Simulation summary

We ran ωB97M-V/SMD//B3LYP-D4 on the second transition state in the aqueous oxidation of the Ge-Te bond of GeH2(OH)-TeGeH3 (a cluster model of GeTe) by H2O2 (3 further explicit waters, etchant at 1 mol/L, multistep oxidation; at this point: 2 H transfers) and found that its Ge-Te Wiberg bond order (bond to the leaving group) is 0.82, its intrinsic atomic orbital charge on the central Ge is 0.81 e and its intrinsic atomic orbital charge on the leaving Te is 0.86 e. When the fourth intermediate in the aqueous oxidation of the Ge-Te bond of GeH2(OH)-TeGeH3 (a cluster model of GeTe) by H2O2 (3 further explicit waters, etchant at 1 mol/L, multistep oxidation; at this point: with the bond whole after the oxidant has split) is calculated with ωB97M-V/SMD//B3LYP-D4, the Ge-Te Wiberg bond order (bond to the leaving group) is 0.86, the intrinsic atomic orbital charge on the central Ge is 0.79 e and the intrinsic atomic orbital charge on the leaving Te is 0.92 e.